formula, system, theory, remark, result
"diamond(001)-2×1, clean", "neutral Si atom on C's site, 1.01 nm² cell", HSE06-D3(BJ)//r2SCAN+rVV10, r2SCAN+rVV10 missed its lab check; its electronic state is in doubt, energy of the atom in the third layer between the dimer rows relative to the ninth layer -2.04 eV
"bare Si(001)-(2×1) surface, biaxial strain +3.0%", "neutral N atom on Si's site, 2.51 nm² cell", HSE06-D3(BJ)//r2SCAN+rVV10, r2SCAN+rVV10 missed its lab check; a bare dimer is flat rather than buckled in some state; includes a rearrangement of the surface; its electronic state is in doubt; on this stretched face a flat dimer may be lower, "energy of the atom in the third layer between the dimer rows relative to the ninth layer 0.11 eV; segregation energy to the 3rd atomic layer from the 9th, under a dimer row (negative = energetically favored) -1.93 eV; segregation energy from the ninth to the sixth atomic layer, negative if favourable 0.19 eV"